Calculated properties

According to r²SCAN+rVV10+SOC, PbBiRu in #43 (remark: doubtful: the cell and its end members may not have kept one structure) has a mixing enthalpy with respect to Pnnm RuBi2 and Pnnm RuPb2 of 55.19 meV atom⁻¹.